Formula & Space group & Case & Theory & Remark & Result \\
\hline
orthorhombic Ca2SnO4 & #55 & (001)-plane biaxial strain: -1.5% & rigid-ion Morse (force field) & without LO-TO splitting & highest Γ-point phonon frequency 742 1/cm \\
Ga2AlBP4 & Amm2 & -4.5% uniaxial strain along [010] & DFT-LDA & - & cell volume per atom 17.3 Å3/atom \\
orthorhombic AlSe & #71 & - & DFT (PBEsol) & - & average DOS within approximately ±0.4 eV of the Fermi level 0.410 states/eV per atom; maximum phonon frequency at Γ (simulation cell) 303.3 1/cm \\
LiMgInO3 & Imm2 & - & rev-vdW-DF2 & - & calculated bandgap 2.71 eV \\
NiAs-type BaO & - & - & HSE06 hybrid DFT & - & cell volume per atom 20.4 Å3/atom \\
tetragonal NiPtAl2 & #123 & fixed RuPtAl2 cell & MACE-MPA-0 (machine-learned potential) & - & lowest zone-center optical phonon frequency (negative if imaginary) 81.42 1/cm \\
monoclinic KRbLaYTe4 & #10 & (001)-plane biaxial strain: +1.6% & HSE06 hybrid DFT & - & lowest zone-center optical phonon frequency (negative if imaginary) 47.30 1/cm \\
orthorhombic Hg2Zn3S4Se & #44 & - & DFT (PBEsol) & - & CBM effective mass 0.07 m_e \\
monoclinic Mo4S7Se & #8 & - & r2SCAN+D3(BJ) & doubtful & CBM effective mass 0.64 m_e \\
monoclinic Zr6C3N2 & #12 & - & r2SCAN meta-GGA & - & bulk resistivity at room temperature 23.0 uOhm cm \\
ZrNb3CN3 & Amm2 & - & HSE06 hybrid DFT & doubtful: it includes the strain energy of another functional's geometry & E_f -1.16 eV per atom \\
monoclinic CdNb2O6 & #12 & - & HSE06 hybrid DFT & - & lowest zone-center optical phonon frequency (negative if imaginary) 85.00 1/cm \\